Task: estimate the DFT-PBE result for trigonal ordered GaP₀.₅As₀.₂₅Sb₀.₂₅ [P3m1].
Answer: a 4.047 angstrom and length of lattice vector c 13.38 angstrom